- Sr4As2O (I4/mmm), +1.5% [110] uniaxial strain: DFT-PBEsol mean transverse strain -0.358 %
- hafnium zirconium sulfide (Hf2ZrS6) (C2/m), (001) plane strained biaxially by -0.5%: DFT (LDA) (remark: doubtful) electron effective mass 0.51 m_e
- L21 GaMnNi2: DFT-PBEsol magnetic moment 1.02 μB/atom [expt.: saturation moment per atom 1.04 μB]
- Bi3AsSeTe5 (Cm): DFT-r2SCAN electron effective mass 0.15 m_e
- Al2AsSb (R3m): DFT-r2SCAN (remark: doubtful: it includes the strain energy of another functional's geometry) formation energy -0.39 eV/atom
- ZrSi5N8 (Pm): DFT-PBEsol density 3.553 g/cm³, mean distance to the nearest neighbour 1.753 Å, lattice constant a 7.775 Å, lattice constant b 2.987 Å, lattice constant c 7.822 Å, β of the conventional cell 117.8 °
- intermetallic MnZn3 (P4/mmm): revPBE magnetic moment 0.00 μB/atom
- cesium palladium fluoride (Cs2PdF6) (Fm-3m): SevenNet-0+D3(BJ) (machine-learned potential) (remark: without LO-TO splitting) highest zone-center phonon 585 cm-1